First-principles data

HISS+SOC run on Ga3AlN2P2 [Cm] finished: theoretical smallest valence-to-conduction band gap at the same k-point = 1.429 eV
r²SCAN run on tetragonal SrRhAl4Si2 [P4/mmm] finished: average DOS within approximately ±0.2 eV of the Fermi level = 0.210 states/eV per atom, Voigt–Reuss–Hill shear modulus = 60.30 GPa, VRH Young's modulus = 149.5 GPa, C11 = 173.5 GPa, C12 = 51.38 GPa, C13 = 61.66 GPa
LDA (VWN) run on Ta4TiCN4 [P3m1] finished: average DOS within approximately ±0.2 eV of the Fermi level = 0.496 states/eV per atom, largest local spin magnetic moment μ_spin = 0.000 μ_B
mBEEF run on rhombohedral CsK2LaI6 [R3] (remark: doubtful) finished: hole eff. mass (directional harmonic avg.) = 5.727 mₑ
r²SCAN run on cubic Ti3Cu [Fm-3m] (remark: doubtful: the cells may be in different spin or electronic states, so their differences needn't come from the stated change) finished: average DOS within approximately ±0.2 eV of the Fermi level = 0.815 states/eV per atom, ⟨vF⟩ = 2.033 10⁵ m/s
HSE run on HfTaNbC2 [Imm2], +2% biaxial strain in the (001) plane finished: theoretical band gap = 0.0 eV
PBEsol+DMFT run on tetragonal Ti2TaIn [P4/mmm] finished: largest long-lived d-shell local moment in the paramagnetic state = 0.137 μ_B, largest instantaneous d-electron local moment = 1.637 μ_B, quasiparticle mass renormalization = 1.125
SevenNet-l3i5 (machine-learned potential) run on orthorhombic RhPt3 [Pmmm] finished: formation enthalpy = 0.0 eV atom⁻¹